DFT (PBEsol) run on BaSrBi4O8, sheet (remark: doubtful) finished: conduction band minimum below the vacuum level = 2.14 eV